Simulation summary

Crystal & System & Theory & Remark & Result \\
\hline
Y in place of Zr paired with a vacancy of O at the 180° domain wall on (100) in polar orthorhombic (Pca21) ZrO2 & with the tetragonal pattern reversed and the polar layers in register, charge +1, defect at (0, 0, 0) and (0.25, -0.25, 0.25) of the non-polar parent's cell, 3-fold O site, one defect per 51 Å² of wall & HSE06 on r2SCAN+rVV10 geometries & not checked against measurements; the defect changes its form as the wall passes; a layer can be half reversed, so the wall's places are only nominal; the wall slides freely from some places; the wall is held partway through a step, so it depends on the defects' spacing; uncorrected for its images' field, which can attract the wall & trapping energy of the defect at the domain wall, positive if attractive 1.395 eV \\
substitutional Si_Hf defect at the (010) 180° domain wall of Pca2_1 Hf0.5Zr0.5O2 & same tetragonal pattern in both domains, no polar-layer offset, cation species alternating by plane along [001], defect charge 0, site (0, 0, 0) of the nonpolar parent cell, wall area per defect 53 Å² & LDA on r2SCAN+rVV10 geometries & not checked against measurements; the defect partly reverses its neighbours & trapping energy of the defect at the domain wall, positive if attractive 1.051 eV; abs(ΔE) between the two domains 0.001 eV \\
double Sc-for-Al substitution, as a pair, at the (21-30)-plane 180° domain wall in wurtzite AlN & kinked IDB*, kink spacing 2½ cells, migrating by kink motion, charge state 0, defect at fractional coordinates (0.333, 0.667, 0) and (-0.667, -0.333, 0) of the nonpolar parent cell, one defect per 123 Å² of wall & PBEsol on r2SCAN+rVV10 geometries & not checked against measurements & trapping energy of the defect at the domain wall, positive if attractive 0.069 eV; abs(ΔE) between the two domains 0.000 eV \\
La_Al at the 180° (21-30) domain wall in wurtzite AlN & IDB* inversion domain boundary, kinks every 2½ unit cells, wall step by motion of these kinks, defect charge 0, 1 defect per 82 Å² of wall & r2SCAN on r2SCAN+rVV10 geometries & not checked against measurements; a deeper place may be missing & trapping energy of the defect at the domain wall, positive if attractive 0.082 eV \\
La_Zr–V_O pair at the 180° domain wall lying in the (010) plane of the polar o-phase (Pca2₁) of ZrO2 & Pbca-like wall with tetragonal mode reversed and polar layers in registry, q = +1, defect pair at (0, 0, 0) and (0.25, -0.25, 0.25) in the nonpolar parent cell, 3-fold coordinated O site, one pair per 54 Å² of wall & PBEsol on r2SCAN+rVV10 geometries & not checked against measurements; the defect's form is only metastable; uncorrected for its images' field, which can attract the wall & trapping energy of the defect at the domain wall, positive if attractive 0.065 eV; abs(ΔE) between the two domains 0.001 eV \\
substitutional Hf_Zr defect at the (010) 180° domain wall of Pca2_1 Hf0.5Zr0.5O2 & wall: locally Pbca with tetragonal pattern reversed and polar layers in register, cation order: alternating planes along c, charge: 0, defect position: (0.5, 0, 0.5) in nonpolar parent cell, wall area per defect: 53 Å² & HSE06 on r2SCAN+rVV10 geometries & not checked against measurements & trapping energy of the defect at the domain wall, positive if attractive 0.003 eV; abs(ΔE) between the two domains 0.001 eV \\
Si in place of Hf at the 180° domain wall on (010) in polar orthorhombic (Pca21) HfO2 & with the tetragonal pattern kept and the polar layers in register, at -1% biaxial strain across the polar axis, charge 0, defect at (0, 0, 0) of the non-polar parent's cell, one defect per 53 Å² of wall & PBEsol on r2SCAN+rVV10 geometries & not checked against measurements; the wall slides freely from some places; the wall is held partway through a step, so it depends on the defects' spacing & trapping energy of the defect at the domain wall, positive if attractive 0.704 eV \\
N on the O site at the 180° ferroelectric domain wall on the (100) plane in tetragonal PbTiO3 & pseudomorphic to SrTiO3, q = -1, defect coordinates (0, 0.5, 0.5) referred to the non-polar parent structure, defect coverage of one per 65 Å² of wall & PBEsol on r2SCAN+rVV10 geometries & not checked against measurements; uncorrected for its images' field, which can attract the wall & trapping energy of the defect at the domain wall, positive if attractive 0.040 eV; abs(ΔE) between the two domains 0.001 eV \\